DFT results

- NdOsSi in P4/nmm, face: (0 0 1): r2SCAN+rVV10 mean surface energy of the equilibrium shape 1.34 J/m², share of the equilibrium shape on its main form of face 48 %, flatness of the equilibrium shape 2.41, elongation of the equilibrium shape 1, sphericity of the equilibrium shape 0.82, formation energy of a 5 nm particle -0.427 eV per atom
- Na4BC11(BH4)2 in C2: r2SCAN+rVV10 mean surface energy of the equilibrium shape 0.89 J/m², share of the equilibrium shape on its main form of face 61 %, flatness of the equilibrium shape 3.83, elongation of the equilibrium shape 1.04, sphericity of the equilibrium shape 0.69, formation energy of a 5 nm particle -0.115 eV per atom
- ScLa$_4$N$_5$ in C2/m: r2SCAN mean surface energy of the equilibrium shape 0.63 J/m², share of the equilibrium shape on its main form of face 61 %, flatness of the equilibrium shape 1, elongation of the equilibrium shape 1.27, sphericity of the equilibrium shape 0.85, formation energy of a 5 nm particle -1.442 eV per atom
- HfBiCs$_5$O$_3$ in Cmc2$_1$: r2SCAN+rVV10 (remark: with most of the surface rearranged) mean surface energy of the equilibrium shape 0.23 J/m², share of the equilibrium shape on its main form of face 61 %, flatness of the equilibrium shape 1.16, elongation of the equilibrium shape 1.73, sphericity of the equilibrium shape 0.85, formation energy of a 5 nm particle -1.670 eV per atom
- Sc$_2$AsTe in R-3m: r2SCAN mean surface energy of the equilibrium shape 0.59 J/m², share of the equilibrium shape on its main form of face 97 %, flatness of the equilibrium shape 1, elongation of the equilibrium shape 1.02, sphericity of the equilibrium shape 0.81, formation energy of a 5 nm particle -1.385 eV per atom
- Al$_2$Ca$_3$Si$_3$O$_{12}$ in Ia-3d: r2SCAN (remark: with most of the surface rearranged) mean surface energy of the equilibrium shape 1.68 J/m², flatness of the equilibrium shape 1, elongation of the equilibrium shape 1, formation energy of a 5 nm particle -3.170 eV per atom
- anosovite-type Ta$_3$N$_5$: r2SCAN mean surface energy of the equilibrium shape 1.31 J/m², share of the equilibrium shape on its main form of face 43 %, flatness of the equilibrium shape 1.06, elongation of the equilibrium shape 1.07, sphericity of the equilibrium shape 0.87, formation energy of a 5 nm particle -1.131 eV per atom
- Al in P-3m1: r2SCAN (remark: with most of the surface rearranged) mean surface energy of the equilibrium shape 0.77 J/m², share of the equilibrium shape on its main form of face 40 %, flatness of the equilibrium shape 1.55, elongation of the equilibrium shape 1, formation energy of a 5 nm particle 0.160 eV per atom [measured: Al (Fm-3m): mean surface energy 1.14 J/m² (at 23-32% of melting temperature, possibly oxidized surface, void annealing)]
- MoPt2-type Pt$_2$W: r2SCAN mean surface energy of the equilibrium shape 2.46 J/m², share of the equilibrium shape on its main form of face 41 %, flatness of the equilibrium shape 1.12, elongation of the equilibrium shape 1.01, sphericity of the equilibrium shape 0.92, formation energy of a 5 nm particle -0.043 eV per atom
- AgTa3V2O13 in C2: r2SCAN+rVV10 (remark: with most of the surface rearranged) mean surface energy of the equilibrium shape 0.83 J/m², share of the equilibrium shape on its main form of face 37 %
- In$_2$Pt$_2$YLi$_3$ in R3m: r2SCAN mean surface energy of the equilibrium shape 0.91 J/m², share of the equilibrium shape on its main form of face 24 %, flatness of the equilibrium shape 1.09, elongation of the equilibrium shape 1, sphericity of the equilibrium shape 0.96, formation energy of a 5 nm particle -0.601 eV per atom
- Hf$_2$BiCsS$_6$ in Pnma: r2SCAN+rVV10 mean surface energy of the equilibrium shape 0.42 J/m², share of the equilibrium shape on its main form of face 37 %, flatness of the equilibrium shape 1.47, elongation of the equilibrium shape 1.51, sphericity of the equilibrium shape 0.83, formation energy of a 5 nm particle -1.372 eV per atom
- Zr$_6$ON$_6$ in R3m: r2SCAN mean surface energy of the equilibrium shape 0.84 J/m², share of the equilibrium shape on its main form of face 58 %, flatness of the equilibrium shape 3.3, elongation of the equilibrium shape 1, sphericity of the equilibrium shape 0.68, formation energy of a 5 nm particle -1.931 eV per atom
- CuSb$_2$Te in P-3m1: r2SCAN+D4 mean surface energy of the equilibrium shape 0.31 J/m², flatness of the equilibrium shape 1.52, elongation of the equilibrium shape 1, formation energy of a 5 nm particle 0.054 eV per atom
- rock-salt BiSc: r2SCAN+rVV10 mean surface energy of the equilibrium shape 0.68 J/m², share of the equilibrium shape on its main form of face 100 %, flatness of the equilibrium shape 1, elongation of the equilibrium shape 1, sphericity of the equilibrium shape 0.81, formation energy of a 5 nm particle -0.687 eV per atom
- Bi$_2$InHgCs$_2$ in Ibam: r2SCAN+rVV10 mean surface energy of the equilibrium shape 0.26 J/m², share of the equilibrium shape on its main form of face 50 %, flatness of the equilibrium shape 1.99, elongation of the equilibrium shape 1.15, sphericity of the equilibrium shape 0.82, formation energy of a 5 nm particle -0.339 eV per atom
- Rh$_4$Ru$_3$La$_7$NaSi$_5$ in Imm2: r2SCAN mean surface energy of the equilibrium shape 0.58 J/m², share of the equilibrium shape on its main form of face 65 %, flatness of the equilibrium shape 3.76, elongation of the equilibrium shape 1.01, sphericity of the equilibrium shape 0.69, formation energy of a 5 nm particle -0.659 eV per atom
- Zr$_3$Si in P4$_2$/n: r2SCAN mean surface energy of the equilibrium shape 1.91 J/m², share of the equilibrium shape on its main form of face 24 %, flatness of the equilibrium shape 1.03, elongation of the equilibrium shape 1, sphericity of the equilibrium shape 0.97, formation energy of a 5 nm particle -0.292 eV per atom
- Ru$_2$GeSi in Fm-3m: r2SCAN mean surface energy of the equilibrium shape 1.46 J/m², share of the equilibrium shape on its main form of face 93 %, flatness of the equilibrium shape 1, elongation of the equilibrium shape 1, sphericity of the equilibrium shape 0.92, formation energy of a 5 nm particle -0.252 eV per atom
- CsZr12Si12Te8Se4I in Cmmm: r2SCAN+rVV10 mean surface energy of the equilibrium shape 0.41 J/m², share of the equilibrium shape on its main form of face 78 %, flatness of the equilibrium shape 7.19, elongation of the equilibrium shape 1.01, sphericity of the equilibrium shape 0.52, formation energy of a 5 nm particle -0.913 eV per atom
- Ti$_2$HfO$_6$ in C2/m: r2SCAN+rVV10 mean surface energy of the equilibrium shape 0.94 J/m², share of the equilibrium shape on its main form of face 39 %, flatness of the equilibrium shape 1.12, elongation of the equilibrium shape 1.22, sphericity of the equilibrium shape 0.86, formation energy of a 5 nm particle -3.354 eV per atom
- Al$_2$Ta$_3$C in P4$_1$32: r2SCAN mean surface energy of the equilibrium shape 2.59 J/m², flatness of the equilibrium shape 1, elongation of the equilibrium shape 1, sphericity of the equilibrium shape 0.98, formation energy of a 5 nm particle -0.239 eV per atom
- Sc$_3$O in P6$_3$/mcm: r2SCAN mean surface energy of the equilibrium shape 1.36 J/m², share of the equilibrium shape on its main form of face 53 %, flatness of the equilibrium shape 1, elongation of the equilibrium shape 1.1, sphericity of the equilibrium shape 0.96, formation energy of a 5 nm particle -1.382 eV per atom
- Ga$_2$Y$_4$SiSb in Cmcm: r2SCAN mean surface energy of the equilibrium shape 0.75 J/m², share of the equilibrium shape on its main form of face 54 %, flatness of the equilibrium shape 1.82, elongation of the equilibrium shape 1.08, sphericity of the equilibrium shape 0.81, formation energy of a 5 nm particle -0.750 eV per atom